Computed values

Ag$_2$ZnSiO$_4$ (Pc, monoclinic) by HSE06 => computed smallest valence-to-conduction band separation at the same k-point 2.34 eV
Fe$_2$OF$_3$ (Amm2, orthorhombic) by r²SCAN+U => compression modulus 134 GPa
CdNiPd2O6 (Cmmm) by r²SCAN+U => total magnetic moment per atom 0.00 μ_B/atom
NiCr$_4$Te$_4$ (P$\bar{4}$3m, cubic) by PBEsol => phonon contribution to the resistivity at room temperature along the best-conducting axis 35.14 micro-ohm cm, average current spin polarisation with electron–phonon scattering alone 34 %, absolute value of the average spin polarisation of the phonon-limited current 34 %, maximum spin polarization of the phonon-limited current over all directions 34 %